Calculations on Au1 Ga1 V4 (Cmmm) with HISS yield a N(E) within ~0.2 eV of EF of 0.625 states/eV per atom. With DFT-PBEsol, we obtain for Cu1 N1 Sc1 Y2 (P4/mmm) a N(E) within ~0.2 eV of EF of 0.688 states/eV per atom, a shear modulus (VRH average) of 59.94 GPa, a Young's modulus (Voigt–Reuss–Hill average) of 149.1 GPa, a C11 of 183.8 GPa, a C12 of 34.86 GPa and a C13 of 53.81 GPa. Calculations on V2BC (Amm2) (on the lattice of Ti2BC) with rVV10 yield a N(E) within ~0.2 eV of EF of 0.652 states/eV per atom and a ⟨vF⟩ of 3.266 10⁵ m/s. Calculations on Cd2 Mg3 Rh1 (P4/mmm) (lattice fixed to that of Mg3RhAg2) with optPBE-vdW yield a N(E) within ~0.2 eV of EF of 0.318 states/eV per atom. Calculations on Au1 Cd5 (P-62m) (lattice fixed to that of AuAg5) with WC yield a N(E) within ~0.2 eV of EF of 0.251 states/eV per atom. With HSE12s, we obtain for Hf2MoSb (P4/mmm) a N(E) within ~0.2 eV of EF of 0.601 states/eV per atom and a ⟨vF⟩ of 4.482 10⁵ m/s. Calculations on TiRhP (P-62m) with hybrid DFT (HSE06) yield a N(E) within ~0.2 eV of EF of 0.318 states/eV per atom. With DFT (LDA), we obtain for Mg2Si (P4/nmm) a N(E) within ~0.2 eV of EF of 0.282 states/eV per atom. Calculations on Al3 Nb2 Pt1 (P3m1) with BLYP yield a N(E) within ~0.2 eV of EF of 0.782 states/eV per atom. With DFT (r2SCAN), we obtain for In4 N1 Sb3 (Pmm2) a N(E) within ~0.2 eV of EF of 0.102 states/eV per atom. Calculations on N1 Re2 (P63/mmc) with TM yield a N(E) within ~0.2 eV of EF of 0.377 states/eV per atom. With MS2, we obtain for YCu4Ag (F-43m) a N(E) within ~0.2 eV of EF of 0.582 states/eV per atom. Calculations on Zn1 Zr3 (P-6m2) with WC yield a N(E) within ~0.2 eV of EF of 0.924 states/eV per atom and a ⟨vF⟩ of 3.338 10⁵ m/s. Calculations on Cu2 Hf1 (I4/mmm) with DFT (r2SCAN) yield a N(E) within ~0.2 eV of EF of 0.467 states/eV per atom, a ⟨vF⟩ of 2.782 10⁵ m/s, a Drude ħω_p (rms average over x, y and z) of 3.043 eV, an ωp (basal plane) of 3.297 eV, a c-axis Drude plasma frequency of 2.459 eV and an orientationally averaged ρλ figure of merit of 21.07 10⁻¹⁶ Ω m². Calculations on Ta2ZnAl (Amm2) (+1% biaxial strain in the (001) plane) with HSEsol yield a N(E) within ~0.2 eV of EF of 0.345 states/eV per atom, a ⟨vF⟩ of 4.796 10⁵ m/s, a total energy per atom referenced to zero strain of 3.462 meV atom⁻¹ and an average in-plane stress (σxx + σyy)/2 (tensile > 0) of 3.436 GPa. With DFT-PBEsol, we obtain for In3 S1 (R-3m) a N(E) within ~0.2 eV of EF of 0.334 states/eV per atom, a ⟨vF⟩ of 9.583 10⁵ m/s, a Drude ħω_p (rms average over x, y and z) of 6.079 eV, a c-axis Drude plasma frequency of 6.257 eV, an orientationally averaged ρλ figure of merit of 14.09 10⁻¹⁶ Ω m² and an in-plane ρ0 × λ (⊥ c) of 14.95 10⁻¹⁶ Ω m².